DFT results

Br substituting for Se (site 3 of 5) in Hf2Sn2S3Se5 (P3m1) (1 in 15) was studied in r²SCAN+D3(BJ) (remark: doubtful), where its substitutional energy equals 0.01 eV.
A Si substitutional on C (6-fold site) in trichromium dicarbide (Cmcm, #63) (on 1 of 12 sublattice sites) was studied in r²SCAN (remark: doubtful), where its substitutional energy equals 3.89 eV.
Within HSE, a Pt substitutional on In in α′-Ag3In (on 1 of 8 sublattice sites) (remark: doubtful) is found to have a substitutional energy of 0.00 eV.
Zn substituting for Ga in YPt4GaAl2 (R-3m) (1 in 4) was studied in SevenNet-0 (machine-learned potential), where its substitutional energy equals -0.06 eV.
V substituting for Hf in Hf2TiS2Se4 (P-3m1) (1 in 8) was studied in r²SCAN+D3(BJ), where its substitutional energy equals 2.37 eV.
A P substitutional on Sb (4-fold site) in Ba3 Cu2 Mg2 Sb4 (P-3m1, #164) (on 1 of 16 sublattice sites) was studied in MACE-MPA-0 (machine-learned potential), where its substitutional energy equals -0.30 eV.
A Pb substitutional on vanadium in Ca1 O5 V2 (P21/m, #11) (on 1 of 8 sublattice sites) was studied in HSE, where its substitutional energy equals 7.33 eV.
Within mBEEF, a Cd substitutional on In (8-fold site) in In4 Y3 (R-3, #148) (on 1 of 16 sublattice sites) (remark: doubtful: it includes the strain energy of another functional's geometry) is found to have a substitutional energy of 0.37 eV.
A Re substitutional on Ti in Cr3Si-type Ti3Pt (on 1 of 24 sublattice sites) was studied in HSE, where its substitutional energy equals -0.41 eV.
Hf substituting for Ti in TiMnCu4Ga2 (P4/mmm) (1 in 4) was studied in WC (remark: doubtful: it includes the strain energy of another functional's geometry), where its substitutional energy equals 0.03 eV.
A P substitutional on Se in ordered Cd0.2Zn0.8S0.8Se0.2 (I-4m2, #119) (on 1 of 5 sublattice sites) was studied in LDA (remark: doubtful: it includes the strain energy of another functional's geometry), where its substitutional energy equals 1.99 eV.
Within HSE, an Au substitutional on Ni (site 1 of 2) in Ni2 P3 Zr2 (P-1, #2) (on 1 of 8 sublattice sites) (remark: doubtful: it includes the strain energy of another functional's geometry) is found to have a substitutional energy of 1.89 eV.
W substituting for Ti in Zr3Ti2Sb3 (P63/mcm) (1 in 8) was studied in MACE-MPA-0 (machine-learned potential), where its substitutional energy equals 1.84 eV.
An O substitutional on S in AZTS (I-42m, #121) (on 1 of 16 sublattice sites) was studied in LDA, where its substitutional energy equals -0.71 eV.
Within r²SCAN, a Ti substitutional on Y in Mo1 O12 Y6 (R-3, #148) (on 1 of 12 sublattice sites) is found to have a substitutional energy of 1.35 eV.
A Ga substitutional on B in B1 Ni6 Sc2 (Fm-3m, #225) (on 1 of 4 sublattice sites) was studied in r²SCAN+SOC (remark: doubtful: it includes the strain energy of another functional's geometry), where its substitutional energy equals 1.45 eV.
Ca substituting for Ba in BaCN2 (R-3c) (1 in 12) was studied in HSE, where its substitutional energy equals 0.05 eV.
Within PET-OMAD-S (machine-learned potential), a Ca substitutional on Y (5-fold site) in Ir3 Y5 (Cc, #9) (on 1 of 20 sublattice sites) is found to have a substitutional energy of 0.55 eV.
Te substituting for Se (site 2 of 3) in Ba2GeSe4 (P21/m) (1 in 16) was studied in HSE (remark: doubtful: it includes the strain energy of another functional's geometry), where its substitutional energy equals 0.53 eV.
A C substitutional on N (next to 2 Al, 1 Ga and 1 In) in ordered In0.2Ga0.2Al0.6N (Cm, #8) (on 1 of 15 sublattice sites) was studied in r²SCAN+rVV10, where its substitutional energy equals 4.15 eV.
In substituting for Sn in SnGe4 (I41/a) (1 in 6) was studied in PET-MAD-S 1.6 (machine-learned potential), where its substitutional energy equals -0.07 eV.
Within SG4, a Ta substitutional on Sc in Au2 Sc1 Zn1 (Fm-3m, #225) (on 1 of 8 sublattice sites) is found to have a substitutional energy of 2.15 eV.
A Ge substitutional on P in ordered InP0.5Sb0.5 (P3m1, #156) (on 1 of 9 sublattice sites) was studied in HSE, where its substitutional energy equals 0.98 eV.
Within TM, an Au substitutional on Pd (next to 8 Pd and 4 W) in Pd7 W1 (I4/mmm, #139) (on 1 of 28 sublattice sites) (remark: doubtful: it includes the strain energy of another functional's geometry) is found to have a substitutional energy of 0.69 eV.